PBE0-D3(BJ)//ωB97X-D3(BJ) predicts that gaseous Ni(SiH3)(dmap) (dmap: 1-dimethylamino-2-propoxide) (remark: the singlet is spin-contaminated, so the true gap may be twice this) has a singlet energy relative to the triplet of 35.4 kJ mol⁻¹.
r2SCAN-D4//ωB97X-D3(BJ) predicts that gaseous RhClF2 (remark: the singlet is spin-contaminated, so the true gap may be twice this) has a singlet energy relative to the triplet of 34.9 kJ mol⁻¹.
r2SCAN-D4//ωB97X-D3(BJ) predicts that gaseous Re(CH3)Cl4 (remark: the singlet is spin-contaminated, so the true gap may be twice this; strong spin-orbit coupling is left out) has a singlet energy relative to the triplet of 34.0 kJ mol⁻¹.
PW6B95-D3(BJ)//ωB97X-D3(BJ) predicts that gaseous Pt(OH)F5 (remark: the singlet is spin-contaminated, so the true gap may be twice this; strong spin-orbit coupling is left out) has a singlet energy relative to the triplet of 10.1 kJ mol⁻¹.
ωB97M-V//ωB97X-D3(BJ) gives gaseous CuO(hfac) (hfac: hexafluoroacetylacetonate) (remark: the singlet is spin-contaminated, so the true gap may be twice this) a singlet energy relative to the triplet of 25.9 kJ mol⁻¹.